First-principles data

When Sr₂Pd₃CuBi₄ in P4̄m2, #115 is calculated with LDA, the N(E) within ~0.2 eV of EF is 0.445 states/eV per atom.